Calculated properties

GaN (wurtzite), Gd content 33.3% of cation sites, (0001) epitaxial film, biaxial strain of -1%, alloy modelled by one Ga32Gd16N48 SQS, spatially uniform P reversal passing through hexagonal BN-like layers by r²SCAN+rVV10 → half of the polarisation reversal 2P_s along the c-axis 112.7 μC/cm2, mean anion displacement between the two polarization states, relative to the cations 1.267 Å, effective anion charge averaged over the switching path -2.95 e